Calculated properties

(010) Sr5Zr3F22 surface (space group P21212, orthorhombic), top layer F (out of 4 F), then SrZrF, 3 F (out of 4 F), 5 F, F, Sr3Zr, F, 5 F, 4 F, SrZrF, SrZrF, 4 F and 5 F, from the bulk band edges by DFT-r2SCAN -> electron affinity (EA) 2.82 eV
SiP2O7 (space group P63/m, hexagonal), vanadium-on-Si substitution by DFT-HSE06 -> (+/0) charge transition level above the VBM 1.42 eV, (+/0) charge transition level below the CBM 6.77 eV, (0/-) charge transition level above the VBM 3.49 eV, (0/-) charge transition level below the CBM 4.69 eV, (-/2-) charge transition level above the VBM 6.77 eV, (-/2-) charge transition level below the CBM 1.42 eV
Pr3CBr5 (space group P-1) by r²SCAN+rVV10 -> shortest C–C distance 1.40 Å, d_NN(Pr–C) 2.33 Å, d_NN(Pr–Br) 2.89 Å
Zr3V3C (space group Fd-3m), dilute O solute on C's site by DFT-r2SCAN -> heat of solution ΔH_sol at the solubility limit -0.69 eV, ΔV -4.2 Å³ per solute atom
(2-21) Ca4HfN4 surface (space group P-1, triclinic), top layer Ca4HfN4, then Ca4HfN4, from the bulk band edges by DFT-HSE06 -> valence band maximum below the vacuum level 3.09 eV
(10-10) Ba3(BO3)P surface (space group P63/mmc, hexagonal), top layer 2 O, then Ba2B, from the bulk band edges by DFT-HSE06 -> electron affinity (EA) 0.34 eV
CdSnSbP (space group Cc, monoclinic), Ni-on-Sn substitution (Ni_Sn), optimal growth conditions for forming the defect by r²SCAN+rVV10 with HSE06 band edges -> E_form at the VBM (q = 0) 1.99 eV, E_form at the VBM (q = -1) 2.27 eV, E_form at the VBM (q = -2) 2.87 eV, E_form at the VBM (q = -3) 4.09 eV
scheelite-type YVO4 (space group I41/a), (001) surface, ending in 2 O over YV by DFT-r2SCAN -> surface energy γ 0.85 J m⁻²
high-temperature La2WO6, native La interstitial (La_i) by DD-RSH-CAM (remark: further charges may be stable) -> (3+/2+) charge transition level above the VBM 4.04 eV, (3+/2+) charge transition level below the CBM 1.57 eV, (2+/+) charge transition level above the VBM 5.20 eV, (2+/+) charge transition level below the CBM 0.41 eV
(001) LiGe surface (space group I41/amd, tetragonal), top layer Li, then Ge by DFT-r2SCAN -> outward shift δz of outer Li atoms with respect to mid-slab 0.09 Å
AgCd2GaS4 (space group Pmn21, orthorhombic), Cd on the Ag site (Cd_Ag) by DFT-HSE06 (remark: further charges may be stable) -> (+/0) charge transition level above the VBM 2.19 eV, (+/0) charge transition level below the CBM 0.03 eV
(11-20) ternary skutterudite Rh2Ge3Se3 surface, top layer Ge2Se2, then Rh4Ge2Se2 and, on the other side, top layer Se, then Ge by DFT-r2SCAN -> mean specific surface energy 1.15 J m⁻², directionally averaged mean tensile surface stress f -0.1 N/m